Computed values

B on Ga's site next to a vacancy of Ga in wurtzite GaN (P63mc) (charge -1, spin 1, about C1 symmetry, nucleus: Ga with 4 N at 1.93 to 2.00 Å, 2.0 Å from the atom with the most spin) was studied in r2SCAN on HSE06 geometries, where its ⁶⁹Ga quadrupole coupling constant equals 15.0 MHz and its net spin within the atom's Voronoi cell equals -0.006 electrons.